formula	case	method	remark	result
reaction Co(iPr-dad)2* → Co(iPr-dad)* + iPr-dad* on Si-terminated CoSi2(111) precovered with 6.1 H per nm²	1.49 nm² cell, iPr-dad: 1,4-diisopropyl-1,4-diazabutadiene	harmonic transition-state theory on r²SCAN+rVV10//rev-vdW-DF2	the same calculation in rev-vdW-DF2 missed its lab check on clean surfaces' barriers; a structure isn't fully relaxed; may be too fast, as any rise to the separated fragments isn't counted	log10 of the forward rate constant in s⁻¹ (200 °C) -1.7; log10 of the forward rate constant in s⁻¹ (300 °C) 0.7; log10 of the forward rate constant in s⁻¹ (400 °C) 2.5
conversion of surface-bound CH$_{3}$OH to surface-bound CH$_{2}$OH and one H adatom on Rh(211) with acac preadsorbed at an areal density of 1.7 nm⁻²	1.78 nm² cell, acac: acetylacetonate	harmonic transition-state theory on rev-vdW-DF2	this method missed its lab check on clean surfaces' barriers; the barrier may be too high, as the path starts above the reactants' lowest state	log10 of the forward rate constant in s⁻¹ (200 °C) 6.5; log10 of the forward rate constant in s⁻¹ (300 °C) 7.7; log10 of the forward rate constant in s⁻¹ (400 °C) 8.5; log10 of the backward rate constant in s⁻¹ (300 °C, per site at unit coverages) 5.9
dissociation step *CCCH$_{2}$CH$_{2}$CH(O)CO → *CCCH$_{2}$CH$_{2}$CHO + *CO on the (100) facet of Ir	-	harmonic transition-state theory on RPBE//rev-vdW-DF2	-	log10 of the forward rate constant in s⁻¹ (200 °C) 8.5; log10 of the forward rate constant in s⁻¹ (300 °C) 9.5; log10 of the forward rate constant in s⁻¹ (400 °C) 10.2; log10 of the backward rate constant in s⁻¹ (300 °C, per site at unit coverages) -3.0
reaction Ru(CH$_{2}$CHCHCH$_{2}$)(CO)$_{3}$* + O* → Ru(CH$_{2}$CHCHCH$_{2}$)(CO)$_{2}$* + CO$_{2}$* on the Ru(0001) surface	-	harmonic transition-state theory on r²SCAN+rVV10//rev-vdW-DF2	the same calculation in rev-vdW-DF2 missed its lab check on barriers; a ligand is bound by another atom than usual; the saddle is only one stage's, and another may be higher; DFT didn't follow the whole path	log10 of the forward rate constant in s⁻¹ (200 °C, per site at unit coverages) -12.6; log10 of the forward rate constant in s⁻¹ (300 °C, per site at unit coverages) -8.0; log10 of the forward rate constant in s⁻¹ (400 °C, per site at unit coverages) -4.8
the reaction MoBr4* → MoBr3* + Br* on Mo(110) precovered with 3.6 C2H5 per nm²	1.12 nm² cell	harmonic transition-state theory on optB88-vdW//rev-vdW-DF2	the same calculation in rev-vdW-DF2 missed its lab check on clean surfaces' barriers; an adsorbed state may be short-lived; the saddle has no imaginary mode on a rigid slab; an earlier saddle may be higher; may be too fast, as any rise to the separated fragments isn't counted; further bonds break past the saddle	log10 of the forward rate constant in s⁻¹ (200 °C) 10.9; log10 of the forward rate constant in s⁻¹ (300 °C) 11.2; log10 of the forward rate constant in s⁻¹ (400 °C) 11.4